V_O with added H near the a-HfO₂/a-InGaZn₄O₇ interface, at a depth of 0.9 Å in amorphous InGaZn₄O₇ from interface 2 | DFT-r2SCAN (remark: one site in one model; the passivant doesn't stay bonded at the defect; a nearby site is lower; a lower state of another sort isn't counted; includes a wider rearrangement of the stack; not checked against measurements) | binding energy of H relative to interstitial H at 5.8 Å into the amorphous InGaZn₄O₇, positive for bound, EF at the a-InGaZn₄O₇ midgap 1.66 eV | H binding energy relative to interstitial H 5.8 Å into a-InGaZn₄O₇, positive if bound, EF at the CBM of a-InGaZn₄O₇ 1.22 eV